RPBE gives a two-dimensional structure of S3SeTaW an average DOS within approximately ±0.2 eV of the Fermi level of 0.483 states/eV per atom.
DFT (PBE) predicts that the Ni-Al-In compound NiAl2In (space group P2/m) (+1.2% biaxial strain in the (001) plane) (remark: doubtful) has an average DOS within approximately ±0.2 eV of the Fermi level of 0.297 states/eV per atom and a strain-induced change in total energy of 1.887 meV/atom.
DFT (PBE) gives the Mn-Co-Ni-Al compound MnCoNiAl (space group P4mm) (+1.5% shear strain between [110] and [001]) an average DOS within approximately ±0.2 eV of the Fermi level of 0.482 states/eV per atom, a spin polarisation of the electronic states near the Fermi level of 31.73 % and a largest single-site spin moment (m_max) of 3.088 Bohr magnetons.
DFT (PBEsol) predicts that CeCo3Ag2 (space group P6/mmm) (remark: doubtful) has an average DOS within approximately ±0.2 eV of the Fermi level of 1.236 states/eV per atom, a spin polarisation of the electronic states near the Fermi level of -65.29 % and a largest single-site spin moment (m_max) of 1.422 Bohr magnetons.